According to DFT (PBEsol), Gd3InO in Pm-3m has a formation energy of -1.52 eV per atom. At the r2SCAN meta-GGA level, orthorhombic W<sub>3</sub>SeS in Cmcm, No. 63 (remark: doubtful: it includes the strain energy of another functional's geometry) shows a formation energy of 0.08 eV per atom. At the vdW-DF-cx level, monoclinic Ge<sub>2</sub>PtSe<sub>2</sub>Te<sub>2</sub> in C2/m, No. 12 shows a formation energy of -0.22 eV per atom. According to HSE06 hybrid DFT, tetragonal ordered Cu<sub>2</sub>Te<sub>0.5</sub>Se<sub>2.5</sub> in I4/m, No. 87 (remark: doubtful: it includes the strain energy of another functional's geometry) has a formation energy of -0.02 eV per atom. According to HSE06 hybrid DFT, monoclinic Fe<sub>2</sub>Pt<sub>3</sub>Pd<sub>7</sub> in C2/m, No. 12 has a formation energy of -0.29 eV per atom. According to PET-OMat-S (machine-learned potential), tetragonal Pd<sub>9</sub>Ni<sub>2</sub>Au in P4/mmm, No. 123 has a formation energy of -0.01 eV per atom. At the DFT-LDA level, Ge2BiSc3Te8 in Pm (remark: doubtful: it includes the strain energy of another functional's geometry) shows a formation energy of -0.70 eV per atom. At the optB88-vdW level, Ta5Nb5Mn2 in Pmmm (remark: doubtful: it includes the strain energy of another functional's geometry) shows a formation energy of -0.02 eV per atom. According to DFT (PBEsol), tetragonal Nb<sub>2</sub>Co<sub>3</sub>Al in P4/mmm, No. 123 has a formation energy of -0.28 eV per atom. At the HSE06 hybrid DFT level, monoclinic PbSn<sub>2</sub>ZnSe<sub>4</sub> in P2/m, No. 10 (remark: doubtful: it includes the strain energy of another functional's geometry) shows a formation energy of -0.42 eV per atom. At the r2SCAN meta-GGA level, monoclinic GdS<sub>2</sub> in P2<sub>1</sub>/c, No. 14 (remark: doubtful: it includes the strain energy of another functional's geometry) shows a formation energy of -1.97 eV per atom. According to r2SCAN meta-GGA, orthorhombic Ti<sub>2</sub>Ag<sub>3</sub> in Cmcm, No. 63 has a formation energy of 0.02 eV per atom. According to DFT (PBEsol), orthorhombic Nb<sub>3</sub>MoSi<sub>2</sub> in Fmm2, No. 42 has a formation energy of -0.56 eV per atom. At the r2SCAN meta-GGA level, orthorhombic YRu<sub>2</sub>GeC in Cmcm, No. 63 (remark: doubtful: it includes the strain energy of another functional's geometry) shows a formation energy of -0.59 eV per atom. According to HSE06 hybrid DFT, tetragonal Sc<sub>4</sub>IrCu<sub>3</sub> in I4/mmm, No. 139 (I4/mmm ordering, 42% unlike pairs) (remark: doubtful: it includes the strain energy of another functional's geometry) has a formation energy of -0.53 eV per atom. At the TPSS level, tetragonal Ca<sub>2</sub>Ir<sub>4</sub>ZnSi<sub>3</sub> in P-4m2, No. 115 (remark: doubtful: it includes the strain energy of another functional's geometry) shows a formation energy of -0.75 eV per atom.